Computed values

With ωB97M-V//ωB97X-D3(BJ), we obtain for gaseous Zn(NEtMe)⁺ (cation of: (ethylmethylamido)zinc) (remark: the ion is at best metastable) a lowest-energy spin multiplicity of 3.
Calculations on the band of the twist of SiH2 bonded to Ge and Si (mixed with the rock of SiH3 bonded to Si; one mode per cell) at the reacting site after the step Si2H6(g) → Si2H5* + H* (at two bonded surface atoms (bare Ge and bare Ge)) on otherwise H-saturated Si(110) surface (slab model with a cell area of 1.3 nm²) with DFT (PBEsol) (remark: the product may have lower forms) yield a harmonic vibrational wavenumber ν̃ of 661 cm⁻¹.